With GGA-PBEsol, we obtain for Cs2Ge2Br3I3 (Cm) a shortest bond length from I to its first coordination sphere of 2.802 angstrom and a distance from I to its farthest first-shell neighbor of 2.890 angstrom. Calculations on Ni<sub>2</sub>Cs<sub>2</sub>Cl<sub>3</sub>I<sub>3</sub> (Cm) with GGA-PBE yield a shortest bond length from I to its first coordination sphere of 2.752 angstrom and a distance from I to its farthest first-shell neighbor of 2.773 angstrom. With PBE+D3(BJ), we obtain for BiCuBr<sub>2</sub>I<sub>2</sub> (P2/m) a shortest bond length from I to its first coordination sphere of 2.782 angstrom and a distance from I to its farthest first-shell neighbor of 3.072 angstrom. With PBE+D3(BJ), we obtain for beta-BiI (C2/m) a shortest bond length from I to its first coordination sphere of 3.112 angstrom and a distance from I to its farthest first-shell neighbor of 3.128 angstrom.